[r2SCAN-L] RuSi [Cmcm]: DOS within ~0.2 eV of E_F = 0.772 states/eV per atom, Fermi-surface average of v_F = 4.201 10⁵ m/s
[DFT-PBEsol] TaO [R-3m]: DOS within ~0.2 eV of E_F = 0.427 states/eV per atom, Fermi-surface average of v_F = 7.798 10⁵ m/s